DFT results

CuBe2O2F (Cmc2_1) | r2SCAN | high-frequency dielectric constant ε∞ (r2SCAN) 3.66
Li4BrCl3 (P-43m) | r2SCAN | high-frequency dielectric constant ε∞ (r2SCAN) 2.47
SrCl2·2H2O (C2/c) | r2SCAN | high-frequency dielectric constant ε∞ (r2SCAN) 2.72
TlMgP3O9 (P-6c2) | r2SCAN | high-frequency dielectric constant ε∞ (r2SCAN) 2.70
Li2MgCl4 (Cmmm) | r2SCAN | high-frequency dielectric constant ε∞ (r2SCAN) 2.74
SrCa3O4 (C2/m) | r2SCAN | high-frequency dielectric constant ε∞ (r2SCAN) 3.53
Sr3(BO3)2 (R-3c) | r2SCAN | high-frequency dielectric constant ε∞ (r2SCAN) 2.94
Y3O4I (Cmcm) | r2SCAN | high-frequency dielectric constant ε∞ (r2SCAN) 4.16